bare Mo(110), reaction Ru(EtCp)(dmpd) → Ru(dmpd)* + EtCp* (Ru(EtCp)(dmpd) = (2,4-dimethylpentadienyl)(ethylcyclopentadienyl)ruthenium), 1.12 nm² cell, gas at 10 Pa / transition-state theory on rev-vdW-DF2//r2SCAN+rVV10 (remark: this method missed its lab check on sticking probabilities; a higher saddle may lie on the way; crowded by its periodic images; the adsorbed molecule has a nearly broken bond; with estimated vibrations) / log10 of the forward rate constant from the adsorbed state (s⁻¹) at 250 °C: -4.5
clean TiN(100) surface, reaction [CH3O]* + Ru(PhEt)(Et-chd) → [CH3O]Ru(PhEt)* + Et-chd (Ru(PhEt)(Et-chd) = (1-ethyl-1,4-cyclohexadiene)(ethylbenzene)ruthenium) at a full inhibitor layer of trimethoxy(propyl)silane (bound by Si(nPr)(OMe)3 → SiC5H13O2* + CH3O*; 1.7 per nm²), less one molecule per cell,, 1.78 nm² supercell, gas pressure 10 Pa / transition-state theory on rev-vdW-DF2//r2SCAN+rVV10 (remark: not checked against measurements; a spectator ligand has slipped on or left its metal; from a constrained structure, not a true saddle; the separated products may be too high; with estimated vibrations) / log10 of the net rate per site in s⁻¹ at 350 °C, for this reaction in the absence of competing ones: -18.1
bare Ru(0001), tris(acetylacetonato)ruthenium adsorbed on a full inhibitor layer of aniline (bound by aniline → C6H6N* + ½ H2; 1.9 per nm²), 1.57 nm² cell, gas at 10 Pa / transition-state theory on rev-vdW-DF2//r2SCAN+rVV10 (remark: not checked against measurements; it binds more strongly between the inhibitors; rates may be too high at low temperature; with estimated vibrations) / log10 of the fractional coverage of physisorbed or chemisorbed intact molecules in equilibrium with the gas at 250 °C, not counting reactions: -8.1
amorphous HfO2 with 6.7 OH/nm², reaction O-H* + HfCp(OMe)3 → O-Hf(C5H5)(OMe)2* + MeOH (HfCp(OMe)3 = (cyclopentadienyl)trimethoxohafnium) at a full inhibitor layer of aniline (bound by aniline + OH* → C6H6N* + H2O; 4.2 per nm²), less one molecule per cell,, 1.19 nm² supercell, gas pressure 10 Pa / transition-state theory on optB88-vdW//r2SCAN+rVV10 (remark: not checked against measurements; from a constrained structure, not a true saddle; one patch of a glass that a learned potential made; the top may be a constrained point on the way into the layer; with estimated vibrations) / log10 of the net rate per site in s⁻¹ at 150 °C, for this reaction in the absence of competing ones: 0.8 / log10 of the net rate per site in s⁻¹ at 250 °C, for this reaction in the absence of competing ones: -1.2 / log10 of the net rate per site in s⁻¹ at 350 °C, for this reaction in the absence of competing ones: -2.6